First-principles data

Pd5FeSb in P4/mmm, neutral Sb vacancy, 28-atom cell, μi = μi(pure element) by MACE-MPA-0 (machine-learned potential) → formation energy E_f 2.81 eV
Bi4Pt2Rh in C2/m, neutral antisite Bi on the Rh sublattice, 28 atoms/cell by r²SCAN → electronic density of states near the Fermi level (within about 0.4 eV) 0.471 states/eV per atom
orthorhombic MnGeN2, substitutional Al impurity at the Ge site, 1 out of 8 by HSE → theoretical HOMO-LUMO energy gap ΔEHL 0.000 eV
Ir2SrSi2 in I4/mmm, (100) surface, t_film = 16.4 Å by HSE → work function Φ 4.15 eV
Mg2Ra2SbPH2 in Pm by HSE → mixing energy relative to RaMgPH and RaMgSbH in the P3m1 structure 8.578 meV/atom
AlTa3 in Pm-3n, substitutional Zr impurity at the Ta site, 1 out of 24 by r2SCAN+rVV10 (remark: doubtful: it includes the strain energy of another functional's geometry) → substitutional energy 0.21 eV
AgP2BiSe6 in R-3, two-dimensional (2D) nanosheet, layer count 1 by r2SCAN+D3(BJ) → average electron effective mass 0.53 m₀
CaFAt, sheet by HSE → electron affinity χ 2.17 eV
Hf2ScSi2 in P4/mbm, (100) surface, t_film = 3.5 Å by TM → theoretical E_gap 0.00 eV
ordered HfS1.5Se0.5 in P3m1, substitutional As impurity at the S site (site 1 of 6), with 4.17% arsenic by HSE06+D3(BJ) (remark: doubtful) → net magnetic moment of the simulation cell (spin only) 0.000 μ_B, maximum spin magnetic moment on a single atom 0.000 μ_B
AgBa2 in Pnma, (010) surface, t_film = 7.1 Å by r²SCAN → work function Φ 2.46 eV
ordered Ba0.5Ca0.5NiSi in P4mm, substitutional Au impurity at the Ni site, 1 out of 8 by GGA-PBEsol → electronic density of states near the Fermi level (within about 0.4 eV) 0.699 states/eV per atom